SevenNet-0 (machine-learned potential) gives the neutral point defect V_Nb (6-fold site) in LiBa₅Nb₄O₁₅ (R3̄m, #166) (pure-element reservoirs, 25-atom supercell) an energy of formation of 12.6 eV.